{"compound": "beta-Si3N4 (0001) surface, 6.0 NH2/nm² + 6.0 NH/nm²", "system": "reaction N-SiCl3* + NH2 → N-SiCl2(NH2)* + Cl (ligand's substitution by a radical; following N-H* + SiCl4 → N-SiCl3* + HCl; the grafted Si is bonded to one NH of the surface), periodic surface cell, 1.50 nm²", "method": "RPBE//r2SCAN+rVV10", "remark": "not checked against measurements; the surface has already gained unpaired spins", "adsorption energy of the reactant before it reacts (negative values mean binding) [eV]": -0.54}
{"compound": "fluorinated monoclinic HfO2(-111), with 18.3 F per nm²", "system": "ligand transfer F* + HBr → Br* + HF, which hands Br to a top Hf atom (originally bonded to 5 F and 3 O), 1.31 nm² cell", "method": "HSE06-D3(BJ)//r2SCAN+rVV10", "remark": "not checked against measurements; the starting site has a lower form; the surface is metastable, as it has a lower form", "ΔE_ads before reaction (negative if bound) [eV]": -0.39, "reaction energy with the surface in its lowest-energy configuration found, separated reactants to separated products [eV]": 0.27}